Formula & Symmetry & Functional & Magnetization M [μB per atom] \\
\hline
VS & Pmmn & r2SCAN meta-GGA & 0.00 \\